Task: estimate the MACE-MPA-0 (machine-learned potential) result for Co₆MoTi in P-6m2 (+1.2% biaxial strain parallel to (0001)).
Answer: strain energy per atom 4.141 meV atom⁻¹ and ⟨σ∥⟩ (tension positive) 4.684 GPa

Task: estimate the PBEsol result for AlIn₂Sb₃ in I-4m2.
Answer: cell volume per atom 32.7 Å3/atom

Q: What does PBE give for Ba2ZrPbO6 in P4/mmm (-1.5% biaxial strain in the (001) plane)?
A: The a-axis length is 4.230 angstrom, the unit cell dimension c is 8.627 angstrom, the volumetric mass density is 7.198 g/cm^3, the mean nearest-neighbour distance is 2.285 angstrom, the min. Zr–1NN distance is 2.099 angstrom and the distance from Zr to its farthest first-shell neighbor is 2.115 angstrom.

Task: estimate the HSE06@PBE result for Ga6P5As in P3m1 (+1% biaxial strain in the (0001) plane).
Answer: calculated band gap 1.51 eV